DFT (r2SCAN) predicts that Pt2CoAl3 (P4/mmm) has a density of states within about 0.2 eV of the Fermi level of 0.483 states/eV per atom.

DD-r²SCANH gives orthorhombic Al3Sc5N8 (Immm) a calculated band gap of 1.69 eV.

DFT (r2SCAN) gives orthorhombic CuCaCsSe2 (Cmme) (remark: doubtful) a hole mass (harmonic mean over directions) of 1.995 m_e.

HSE12 gives orthorhombic In2Ir2B (Immm) (at 1.5 GPa) a density of states within about 0.2 eV of the Fermi level of 0.252 states/eV per atom.

rSCAN gives rhombohedral LiSbTe2 (R-3m) a volume of 28.7 Å³ per atom.

r²SCAN0+SOC predicts that Cd7S3SeTe3 (R3m) has a calculated band gap of 1.27 eV.

DFT (LDA) predicts that rhombohedral GeAs2Te4 (R-3m) (-3.6% uniaxial strain along [1-100]) has a volume of 26.3 Å³ per atom.

DFT (r2SCAN) predicts that monoclinic RhCa3C4 (C2/m) has a density of states within about 0.2 eV of the Fermi level of 0.205 states/eV per atom.

DFT (r2SCAN) gives orthorhombic In4BSb5 (Imm2) (+1% biaxial strain in the (001) plane) a lattice constant a of 4.470 Å, a lattice constant b of 22.54 Å, a lattice constant c of 6.263 Å, a density of 5.677 g/cm³, a mean distance to the nearest neighbour of 2.629 Å and a shortest distance from In to its first shell of neighbours of 2.801 Å.

MACE-MPA-0 (machine-learned potential) gives L12 Ir3Ti (Pm-3m) (+1% biaxial strain in the (111) plane) an energy relative to the unstrained cell of 5.757 meV/atom and a mean in-plane stress, positive in tension of 6.154 GPa.

DFT (PBEsol) predicts that trigonal RhCaO6I (P312) (on the lattice of BaRhO6I) (remark: without LO-TO splitting) has a highest zone-center phonon frequency of 590 cm⁻¹.

hybrid DFT (HSE06) predicts that rhombohedral AlIn3N4 (R3m) has a formation energy of -0.22 eV per atom.